Calculated properties

At the DFT (r2SCAN) level, Ti$_2$NbB$_4$ in Immm shows a smallest cell that fits ZnO(0001) within 2% of 27 Å² and a strain at the best simple match to ZnO(0001) of 1.5 %.
At the DFT (r2SCAN) level, Y$_6$CN$_2$ in C2/m shows a smallest cell that fits ZnO(0001) within 2% of 145 Å² and a strain at the best simple match to ZnO(0001) of 9.1 %.